[r²SCAN+rVV10 shifted to the HSE06 gap] C18H16CuNa2O16 [P-1]: n∞ = 1.72, ε_inf = 2.95, index of refraction n for 589 nm light = 1.75, Δn (long-wavelength limit) = 0.289, birefringence Δn at 589 nm = 0.327, Abbe's number = 27
[r²SCAN+rVV10 shifted to the HSE06 gap] Li(NH3)At [P2_1]: n∞ = 1.79, ε_inf = 3.21, index of refraction n for 589 nm light = 1.84, Δn (long-wavelength limit) = 0.047, birefringence Δn at 589 nm = 0.053, Abbe's number = 23
[r²SCAN+U shifted to the HSE06 gap] Sr2TiF7 [P2_1/c]: n∞ = 1.53, ε_inf = 2.35, index of refraction n for 589 nm light = 1.54, Δn (long-wavelength limit) = 0.005, birefringence Δn at 589 nm = 0.005, Abbe's number = 77
[r²SCAN shifted to the HSE06 gap] AgPdPtO4 [Imma]: n∞ = 2.89, ε_inf = 8.35, index of refraction n for 589 nm light = 4.01, Δn (long-wavelength limit) = 0.210, birefringence Δn at 589 nm = 1.136, direct absorption edge (α = 1 μm⁻¹) = 2.00 eV
[r²SCAN shifted to the HSE06 gap] Th(SeO3)2 [P2_1/c]: n∞ = 1.89, ε_inf = 3.57, index of refraction n for 589 nm light = 1.92, Δn (long-wavelength limit) = 0.080, birefringence Δn at 589 nm = 0.086, Abbe's number = 40
[r²SCAN+U shifted to the HSE06 gap] Ca6MoO8 [I4/mmm]: n∞ = 1.92, ε_inf = 3.70, index of refraction n for 589 nm light = 1.97, direct absorption edge (α = 1 μm⁻¹) = 3.48 eV, theoretical energy difference ΔE (absorption onset minus band gap) = 1.67 eV, direct absorption edge (α = 10 μm⁻¹) = 4.15 eV
[r²SCAN shifted to the HSE06 gap] Rb2CeCu3F12 [Cm]: n∞ = 1.57, ε_inf = 2.46, index of refraction n for 589 nm light = 1.61, Δn (long-wavelength limit) = 0.055, birefringence Δn at 589 nm = 0.043, Abbe's number = 14
[r²SCAN+rVV10 shifted to the HSE06 gap] C26H32N8O6S2 [P-1]: n∞ = 1.71, ε_inf = 2.92, index of refraction n for 589 nm light = 1.76, Δn (long-wavelength limit) = 0.157, birefringence Δn at 589 nm = 0.190, Abbe's number = 20
[r²SCAN+rVV10 shifted to the HSE06 gap] NaZn(OH)3·3H2O [P-1]: n∞ = 1.51, ε_inf = 2.27, index of refraction n for 589 nm light = 1.52, Δn (long-wavelength limit) = 0.028, birefringence Δn at 589 nm = 0.029, Abbe's number = 64
[r²SCAN+rVV10 shifted to the HSE06 gap] KTl3U2S6 [C2/m]: n∞ = 2.46, ε_inf = 6.05, index of refraction n for 589 nm light = 2.66, Δn (long-wavelength limit) = 0.117, birefringence Δn at 589 nm = 0.137, direct absorption edge (α = 1 μm⁻¹) = 1.97 eV
[r²SCAN shifted to the HSE06 gap] RbUO3F [P2_1/m]: n∞ = 1.87, ε_inf = 3.50, index of refraction n for 589 nm light = 1.92, Δn (long-wavelength limit) = 0.092, birefringence Δn at 589 nm = 0.064, Abbe's number = 21
[r²SCAN shifted to the HSE06 gap] Ca2TiO4 [Fddd]: n∞ = 1.85, ε_inf = 3.42, index of refraction n for 589 nm light = 1.88, Δn (long-wavelength limit) = 0.075, birefringence Δn at 589 nm = 0.082, Abbe's number = 38
[r²SCAN shifted to the HSE06 gap] GdTm(PO4)2 [I-4m2]: n∞ = 1.70, ε_inf = 2.87, index of refraction n for 589 nm light = 1.71, Δn (long-wavelength limit) = 0.065, birefringence Δn at 589 nm = 0.066, Abbe's number = 91
[r²SCAN shifted to the HSE06 gap] Hf3SiO8 [P-43m]: n∞ = 2.03, ε_inf = 4.10, index of refraction n for 589 nm light = 2.05, Abbe's number = 55, direct absorption edge (α = 1 μm⁻¹) = 6.09 eV, theoretical energy difference ΔE (absorption onset minus band gap) = 0.06 eV
[r²SCAN+rVV10 shifted to the HSE06 gap] RbAuThTe3 [Cmcm]: n∞ = 2.83, ε_inf = 7.98, index of refraction n for 589 nm light = 3.35, Δn (long-wavelength limit) = 0.253, birefringence Δn at 589 nm = 0.317, direct absorption edge (α = 1 μm⁻¹) = 2.01 eV
[r²SCAN+rVV10 shifted to the HSE06 gap] SrIF [P4/nmm]: n∞ = 1.87, ε_inf = 3.49, index of refraction n for 589 nm light = 1.91, Δn (long-wavelength limit) = 0.057, birefringence Δn at 589 nm = 0.062, Abbe's number = 31
[r²SCAN+rVV10 shifted to the HSE06 gap] CaNpCl6 [R-3]: n∞ = 1.78, ε_inf = 3.17, index of refraction n for 589 nm light = 1.82, Δn (long-wavelength limit) = 0.003, birefringence Δn at 589 nm = 0.004, Abbe's number = 32
[r²SCAN shifted to the HSE06 gap] Cu2MgS2 [P-3m1]: n∞ = 2.65, ε_inf = 7.00, index of refraction n for 589 nm light = 2.88, Δn (long-wavelength limit) = 0.070, birefringence Δn at 589 nm = 0.126, direct absorption edge (α = 1 μm⁻¹) = 2.26 eV
[r²SCAN shifted to the HSE06 gap] Cu2ZrSe2S [C2/m]: n∞ = 3.12, ε_inf = 9.71, index of refraction n for 589 nm light = 3.82, Δn (long-wavelength limit) = 0.093, birefringence Δn at 589 nm = 0.357, direct absorption edge (α = 1 μm⁻¹) = 1.44 eV
[r²SCAN shifted to the HSE06 gap with spin–orbit coupling] BiTaO4 [I4_1/a]: n∞ = 2.32, ε_inf = 5.39, index of refraction n for 589 nm light = 2.41, Δn (long-wavelength limit) = 0.085, birefringence Δn at 589 nm = 0.104, Abbe's number = 21
[r²SCAN+U shifted to the HSE06 gap] Li2NiMnTi2O8 [C2/m]: n∞ = 2.18, ε_inf = 4.74, index of refraction n for 589 nm light = 2.27, Δn (long-wavelength limit) = 0.133, birefringence Δn at 589 nm = 0.156, Abbe's number = 16
[r²SCAN+U shifted to the HSE06 gap] perovskite SrUO3: n∞ = 2.00, ε_inf = 4.01, index of refraction n for 589 nm light = 2.07, Δn (long-wavelength limit) = 0.023, birefringence Δn at 589 nm = 0.026, direct absorption edge (α = 1 μm⁻¹) = 2.87 eV
[r²SCAN+U shifted to the HSE06 gap] SrMn(PO4)2 [C2/m]: n∞ = 1.89, ε_inf = 3.57, index of refraction n for 589 nm light = 1.96, Δn (long-wavelength limit) = 0.047, birefringence Δn at 589 nm = 0.065, Abbe's number = 15
[r²SCAN shifted to the HSE06 gap] Cs2Ca3F8 [C2/m]: n∞ = 1.41, ε_inf = 1.99, index of refraction n for 589 nm light = 1.42, Δn (long-wavelength limit) = 0.011, birefringence Δn at 589 nm = 0.011, Abbe's number = 87